DFT results

compound  functional  remark  nearest-neighbour distance to Mn at the preferred adsorption site [angstrom]  perpendicular height over the clean surface's highest atom, in the most favorable site [angstrom]  Bader partial charge at the energetically preferred site [e]  size of the adatom's Hirshfeld spin moment at its lowest-energy binding site [μB]
single adsorbed Rh atom on Rh(111) surface-alloyed with Mn to 25% of the top layer  GGA-PBEsol  the added element's arrangement is assumed  2.26  1.69  -0.14  0.40
single adatom of Co on Cu(100) with one quarter of its top-layer sites taken by Mn  GGA-PBEsol  the added element's arrangement is assumed  2.22  1.32  -0.06  1.81